Within HSE06 on r2SCAN+rVV10 geometries, rock salt Al0.67Sc0.33N with P on 8.33% of the anion sites (fully relaxed, single Al<sub>32</sub>Sc<sub>16</sub>P<sub>4</sub>N<sub>44</sub> SQS) (remark: the same calculation in r2SCAN+rVV10 missed its lab check) is found to have a ΔE relative to wurtzite of 226.4 meV per formula unit. Within optB88-vdW//r2SCAN+rVV10, the reaction MoCl5 → MoCl4* + Cl* at a full inhibitor layer of trimethoxy(propyl)silane (bound by Si(nPr)(OMe)3 → SiC6H15O3* + ½ H2; 1.9 per nm²) on bare Ru(0001) (1.57 nm² cell) (remark: not checked against measurements; an unconfirmed saddle; its electronic state is in doubt; the inhibitors move aside, over an unknown barrier) is found to have a transition-state energy relative to the adsorbed state of 0.02 eV. the aqueous oxidation of the Si-Ge bond of SiH-Ge at a corner of a ten-atom cage cut from silicon and capped with H, as on a (111) face, with Si elsewhere (a cluster model of SiGe) by HO2⁻ (stepwise oxidative pathway, 1 M etchant, 3 added explicit waters) was studied in r2SCAN-D4/SMD//B3LYP-D4 (remark: this method missed its lab check), where its Gibbs free energy of association of the separated reactants into the reactant complex at 25 °C equals 20.4 kJ mol⁻¹, its Gibbs free energy of the first transition state (Si-O bond formation) relative to the separated reactants at 25 °C equals 35.1 kJ mol⁻¹, its Gibbs free energy change for forming the intermediate adduct from the separated reactants at 25 °C equals 10.7 kJ mol⁻¹, its Gibbs free energy of TS2 (Ge–O bond formation, Si–Ge and O–O bond cleavage) relative to the separated reactants at 25 °C equals 22.8 kJ mol⁻¹ and its ΔG of the product complex vs. separated reactants (25 °C) equals -383.9 kJ mol⁻¹. The reaction Ru(C6H6)(chd) → Ru(C6H6)* + chd (Ru(C6H6)(chd) = (benzene)(1,3-cyclohexadiene)ruthenium) at a full inhibitor layer of bis(dimethylamino)dimethylsilane (bound by SiMe2(NMe2)2 + H* → SiC4H12N* + C2H7N; 2.1 per nm²), less one molecule per cell, on amorphous SiO2 with 4.1 OH per nm² (1.45 nm² cell) was studied in HSE06-D3(BJ)//r2SCAN+rVV10 (remark: not checked against measurements; from a constrained structure, not a true saddle; one patch of a glass that a learned potential made; the constraint may raise the top; the reference layer relaxed to a lower form; the slab has a lower form; the true top may be higher), where its ΔE‡ relative to the separated reactants equals 2.86 eV, its transition-state energy relative to the adsorbed state equals 3.77 eV and its inhibitor-induced shift in transition-state energy (inhibited minus uninhibited surface, each at its best site) equals 2.15 eV.